Simulation summary

Calculations on the gas-phase reaction BH2OCH(CH2N(CH3)2)(CH3) → BH2OCHCH2N(CH3)2 + CH3 with CCSD(T)//PBE0-D3(BJ) (remark: not checked against measurements) yield a reaction enthalpy at 298 K of 346.9 kJ/mol.

With B3LYP-D4/C-PCM, we obtain for the second intermediate in the aqueous cleavage of the Si-N bond of Si(NHSiH3)(NH2)2-NHSiH3 (a cluster model of silicon nitride) by water (3 further explicit waters, in pure water, associative path; at this point: adduct) a Si-N distance (bond to the leaving group) of 2.003 Å, a Si-O distance (new bond) of 1.644 Å and an angle between the new bond and the bond to the leaving group of 93 degrees.

With HSE06-D3(BJ)//r²SCAN+rVV10 with a ωB97M-V cluster correction, we obtain for the etch step (*Si)(*SiH)SiF2 + F(g) → (*SiH)SiF3 + *Si• (F• breaking the Si-Si back bond; once the site has reacted with 1 HF) on H-terminated Si(110) with one H per top-layer Si atom (1.25 nm² surface cell) (remark: not checked against measurements) a reaction energy (from the separated reactants to the product) of -4.51 eV.

Calculations on the gas-phase reaction WF6 + Si(OCH3)(OSiH3)3 → W(OSi(OSiH3)3)F5 + CH3F (second reactant: a molecular model of a methoxy group; surface modeled: silica) with ωB97X-D3(BJ) yield a W-O distance (new bond in the first product) of 1.82 Å, a W-O Mayer bond order (new bond in the first product) of 1.27, a Hirshfeld charge on the W in the first product of 0.97 e, a C-F distance (new bond in the second product) of 1.39 Å, a C-F Mayer bond order (new bond in the second product) of 0.86 and a Hirshfeld charge on the C in the second product of -0.01 e.

Calculations on the reaction Mo(C2H4)I3* → MoI3* + C2H4* on Mo(110) with harmonic transition-state theory on optB88-vdW//rev-vdW-DF2 (remark: the same calculation in rev-vdW-DF2 missed its lab check on barriers; the barrier may be far too high, as the path may not begin at the reactant's lowest pose; only an estimate, as no saddle converged) yield a log10 of the forward rate constant in s⁻¹ (200 °C) of 7.0, a log10 of the forward rate constant in s⁻¹ (300 °C) of 8.1 and a log10 of the forward rate constant in s⁻¹ (400 °C) of 8.9.

With scalar-relativistic PBE0, we obtain for an isolated F⁰–Sr⁰ atom pair (head-on approach along the lowest potential curve found, at the stated c.m. energy) (remark: not checked against measurements) a distance of closest approach (at 1 eV) of 1.477 Å, a distance of closest approach (at 3 eV) of 1.424 Å, a distance of closest approach (at 10 eV) of 1.293 Å, a distance of closest approach (at 30 eV) of 1.099 Å, a distance of closest approach (at 100 eV) of 0.864 Å and a distance of closest approach (at 300 eV) of 0.661 Å.

With LC-ωPBE-D3(BJ)/SMD//B3LYP-D4 with no outer waters, we obtain for the reaction of [Mn(H2O)6]²⁺ with C2H6O7P2²⁻ in water to give [Mn(C2H6O7P2)(H2O)4] and 2 H2O (ligand, in any protonation state: 1-hydroxyethane-1,1-diphosphonate) (remark: the same calculation in ωB97M-V/SMD missed its lab check; the method's mean absolute error on like measurements is 8.8 log units) a log10 of the binding constant at 25 °C of 15.2.

With HSE06 on r²SCAN geometries, we obtain for a Ga atom (with a share of the trapped electrons; neighbours O at 1.87, 1.87 and 1.89 Å; nearest metal In at 2.49 Å; 1.61 Å from the defect) at an O vacancy (charge 0; the missing O was bonded to 1 In and 2 Ga; nearest metals Ga at 1.6 Å, Ga at 1.8 Å, In at 2.2 Å, Ga at 3.2 Å and Ga at 3.5 Å) in indium gallium oxide (amorphous, 1 In per 2 Ga) (remark: such values missed their lab check; a learned potential made the glass; the sign means little, as η is near 1) a quadrupole coupling C_Q of ⁷¹Ga of 17.1 MHz and a field-gradient asymmetry η of 0.96.